DFT results

transition-state theory on ωB97M-V//PBE0-D3(BJ) gives the gas-phase reaction Ge(NEtMe)2 → Ge(NHMe)(NEtMe) + C2H4 (remark: not checked against measurements) a lg(k∞/s⁻¹) at T = 200 °C of -18.1, a lg(k∞/s⁻¹) at T = 300 °C of -12.5 and a lg(k∞/s⁻¹) at T = 400 °C of -8.6. r2SCAN ΔSCF on r2SCAN+rVV10 geometries predicts that a C atom (in C5H7O2; bonded to H and 2 C) of reacted acetylacetone (enol) (split into C5H7O2 (on Hf) and H (on O)) on hydroxylated m-HfO2(-111) with terminal and bridging OH coverages of 2.3 and 2.3 nm⁻² (areal coverage of 0.76 per square nanometer) (remark: its lab check passed, but had no case like this; other products may be lower) has a C 1s binding energy (referenced to the vacuum level of the adsorbate-free surface, calibrated to one measured line) of 289.52 eV. HISS predicts that a Ge vacancy (V_Ge) near the interface of a coherent Si0.75Ge0.25 film on Si(001) (0.7 Å into the Si0.75Ge0.25 from interface 1, at a site bonded to 4 Si, Fermi level at the VBM of Si0.75Ge0.25, against Ge) (remark: one site in one model; the defect moves or rebonds away from this site; not checked against measurements) has a defect formation energy in charge state -1 of 4.88 eV. vdW-DF2 gives N2/(2×1)-O/Mo(110) with half a monolayer of threefold-site O (molecular adsorption, coverage 0.89 nm⁻²) a shortest N-Mo bond length between adsorbate and surface of 2.29 Å.